Simulation summary

Compound	Symmetry	Case	Theory	Remark	Result	experiment
chalcopyrite CaGeN2	-	boron dopant on a germanium site, 1 of 8 replaced	PBE+D3(BJ)	doubtful	net spin moment of the cell 0.013 μB; largest spin moment on one atom 0.002 μB	-
Zr4NbC3N2	#44	-	rSCAN	-	density of states within about 0.4 eV of the Fermi level 0.278 states/eV per atom	-
PbSi2Ge3	#119	-	GGA-PBE	doubtful	density of states within about 0.2 eV of the Fermi level 0.073 states/eV per atom	-
Sc2InN3	-	thin film exposing the (001) face, roughly 10 Å in thickness, a {110} face of the cubic parent, outermost scandium substituted with yttrium	GGA-PBE	-	calculated smallest direct gap 0.523 eV	-
BaZrTe6	Amm2	neutral Zr interstitial, 32-atom cell, from the pure elements	SevenNet-0 (machine-learned potential)	doubtful: it includes the strain energy of another functional's geometry	formation energy 0.09 eV	-
TiMoSe2Te2	#156	-	r²SCAN+rVV10	-	density of states within about 0.4 eV of the Fermi level 0.343 states/eV per atom	-
Co3NiSi4	#146	neutral vacant silicon site (next to 6 Co, 1 Ni and 6 Si), vs. pure elements, 32 atoms/cell	MACE-MPA-0 (machine-learned potential)	-	formation energy 1.46 eV	-
rock-salt PbTe	-	neutral vacant tellurium site, 32-atom supercell	HSE06@PBE	-	calculated widest gap near the Fermi level 0.360 eV; calculated gap between filled and empty levels 0.360 eV	undoped PbTe (Fm-3m): band gap 0.3 eV (298 K)
Cu2InGaSe4	I-42m	-	HSEsol	doubtful: it includes the strain energy of another functional's geometry	energy of mixing from CuInSe2 and CuGaSe2 in the P-4m2 structure -2.562 meV/atom	-
Pb3CdTe4(100) surface	#12	slab thickness = 21.9 Å	HSE06@PBE	-	calculated smallest direct gap 1.113 eV	-
KYF4(11-20) surface	#166	slab thickness = 8.1 Å	GGA-PBE	-	electron affinity 1.25 eV	-
ordered Li2MgSi0.5Sn0.5	#35	neutral magnesium antisite on the lithium site (site 1 of 5), 32-atom supercell	GGA-PBE	-	calculated gap between filled and empty levels 0.000 eV	-
khatyrkite (Al2Cu)	-	(101) face, slab thickness = 9.5 Å	GGA-PBEsol	-	density of states within about 0.2 eV of the Fermi level 0.399 states/eV per atom	-
Fe2CoCu(110) surface	#47	slab thickness = 8.3 Å	DFT-LDA	doubtful: it includes the strain energy of another functional's geometry	surface energy 2.53 J/m2	-
MoSeTe	#164	atomically thin sheet, thickness 1 layer	HSE06@PBE	doubtful	electron affinity 3.07 eV	-
alpha-GeTe(11-20) surface	-	slab thickness = 10.6 Å	HSEsol	-	calculated smallest direct gap 1.032 eV	-